GaNb2 (space group P42/mnm, #136) was studied in r²SCAN, where its volume-specific absorption cross-section σ_abs/V of a small sphere in H₂O (400–700 nm) equals 12 μm²/μm³ and its volume-specific absorption cross-section σ_abs/V of a small sphere in H₂O (700–1350 nm) equals 3.7 μm²/μm³.
Within r2SCAN+U shifted to the HSE06 gap, Ba4NiTc2O12 (space group R-3m) is found to have a theoretical absorption onset relative to the band gap of 0.12 eV, a photon energy at which the direct absorption coefficient reaches 10 μm⁻¹ of 2.59 eV, an absorption coefficient at 589 nm from direct transitions of 0.00 per μm and a theoretical maximum power conversion efficiency of a 0.5 μm thick solar cell from direct absorption of 13.3 %.
Within r²SCAN, LiTl2AlCl6 (space group Fm-3m) is found to have a Bader volume averaged over Li sites of 3.8 Å^3, a Bader volume averaged over Tl sites of 29.6 Å^3, a Bader volume averaged over Al sites of 4.2 Å^3 and a Bader volume averaged over Cl sites of 27.9 Å^3.
La14MgBi (space group P4/mmm) was studied in r²SCAN, where its magnetization M equals 0.0 μB per atom.
Within HSE06, ZrY3K3Se8 (space group R-3m, #166) is found to have a theoretical smallest valence-to-conduction band separation at the same k-point of 2.23 eV, a theoretical band gap including spin-orbit coupling of 2.07 eV and a theoretical lowest direct energy gap with spin–orbit effects of 2.07 eV.
Within r²SCAN, GaAgRhBa2 (space group P4/nmm, #129) is found to have a N(E_F) of 0.51 per eV per atom.
Mo8O23 (space group P2/c, #13) was studied in r2SCAN+U, where its mean atoms-in-molecules (AIM) charge on Mo equals 2.85 e and its mean atoms-in-molecules (AIM) charge on O equals -0.99 e.
Within r²SCAN, RhNb2Si2 (space group C2/m, #12) is found to have a Bader volume averaged over Nb sites of 14.7 Å^3, a Bader volume averaged over Rh sites of 17.8 Å^3 and a Bader volume averaged over Si sites of 14.2 Å^3.
Within r2SCAN+rVV10, Sr4BiAs2 (space group I-42d) is found to have a magnitude of e²qQ/h at the Bi site of 110 MHz, a position of the highest-frequency peak in the bismuth NQR spectrum of 18.3 MHz, a main component V_zz of the EFG tensor at As of -5.59 ×10²¹ V/m², an asymmetry parameter η of the As EFG tensor of 0.39, a magnitude of e²qQ/h at the As site of 42.0 MHz and a position of the highest-frequency peak in the arsenic NQR spectrum of 21.5 MHz.
Ga3Zn3Ag2 (space group C2/m, #12) was studied in r²SCAN, where its reflectance dip wavelength equals 650 nm and its R at the reflectance dip equals 73 %.
WK3F7 (space group Cm, #8) was studied in r2SCAN+U shifted to the HSE06 gap, where its photon energy at which the direct absorption coefficient reaches 1 μm⁻¹ equals 7.17 eV, its theoretical absorption onset relative to the band gap equals 3.35 eV, its photon energy at which the direct absorption coefficient reaches 10 μm⁻¹ equals 8.08 eV, its absorption coefficient at 589 nm from direct transitions equals 0.00 per μm and its theoretical maximum power conversion efficiency of a 0.5 μm thick solar cell from direct absorption equals 0.0 %.
Within r2SCAN+rVV10 shifted to the HSE06 gap, Cs2SnBr2Cl2 (space group I4/mmm) is found to have a zero-frequency electronic refractive index of 1.98, an optical dielectric constant of 3.92, a refractive index at a wavelength of 589 nm of 2.43, a zero-frequency electronic birefringence Δn(0) of 0.106, a Δn at 589 nm of 0.626 and a photon energy at which the direct absorption coefficient reaches 1 μm⁻¹ of 2.00 eV.